Simulation summary

[PET-OMat-S (machine-learned potential)] NbTaO5 [Pm], +2% strain along the [001] axis, no transverse cell relaxation: energy relative to the unstrained cell = 5.523 meV/atom, uniaxial stress, positive in tension = 5.973 GPa
[MACE-MPA-0 (machine-learned potential)] tungsten disulfide, atomically thin sheet, -0.5% uniaxial strain along the shortest lattice vector: energy relative to the unstrained cell = 0.332 meV/atom, uniaxial stress, positive in tension = -0.730 N/m